BeCu2Br4 [I-42m] | r2SCAN | energy of formation -0.8 eV per atom
Ca3Pd [Pnma] | HSE06 (remark: doubtful: it includes the strain energy of another functional's geometry) | energy of formation -0.5 eV per atom
Sc5AuCu4 [P4/mmm] | SCAN+rVV10 (remark: doubtful: it includes the strain energy of another functional's geometry) | energy of formation -0.5 eV per atom
La2Zn6SiGe [Amm2] | PBEsol | energy of formation -0.5 eV per atom
MgHg2Hf3Ti3Ag3 [Cmm2] | HSE06 | energy of formation -0.1 eV per atom
Cs4CdFeF8 [Cmmm] | r2SCAN | energy of formation -2.8 eV per atom
Pd8CuGe2 [Immm] | SOGGA (remark: doubtful: it includes the strain energy of another functional's geometry) | energy of formation -0.4 eV per atom
Cr8N [P42/mnm] | PBEsol | energy of formation -0.1 eV per atom